Simulation summary

Compound, Symmetry, Theory, Result
WCoBaO₆, C2, r²SCAN+U, absolute value of eQV_zz/h at the cobalt nucleus 129 MHz; highest NQR transition frequency for Co 26.7 MHz; V_zz at the W nucleus 9.38 ×10²¹ V/m²; quadrupole asymmetry parameter for tungsten 0.09
In2(C2O4)3·6H2O, P21/c, r²SCAN+rVV10, in-plane electron effective mass 6.1 m0; electron DOS mass m_de 5.8 m0; conduction-band effective DOS at 300 K 3.5e+20 cm^-3; energy offset of the second conduction band from the first 0.00 eV; effective mass of holes 15 m0; in-plane m_h* 28 m0
Nb₄Ta₄Mn₄MgO₂₄, P2, r²SCAN+U shifted to the HSE06 gap, static refractive index n(0) 2.37; high-frequency dielectric constant ε_∞ 5.60; real refractive index (589 nm) 1.99; long-wavelength birefringence 0.292; 589 nm birefringence 0.542; direct-transition absorption onset at α = 1 × 10⁴ cm⁻¹ 1.36 eV
Mn5Al8, I-43m, r²SCAN, minimum Mn–Al interatomic distance 2.58 angstrom
Cu3Si, Cmmm, r²SCAN, K_0 159 GPa
Fe₂LaGeN, Cmcm, r²SCAN, average QTAIM atomic volume of La 19.3 Å^3; average QTAIM atomic volume of Fe 12.8 Å^3; average QTAIM atomic volume of Ge 19.6 Å^3; average QTAIM atomic volume of N 13.2 Å^3
C₈H₆O₅Pb, P2₁/c, r²SCAN+rVV10, effective electron mass at 9° to the a* axis 1.0 m0; conduction-band effective mass along b 3.5 m0; effective electron mass at 9° to the c direction 18 m0
PdRuAs, F4̄3m, r²SCAN, formation energy from the elements -0.23 eV atom⁻¹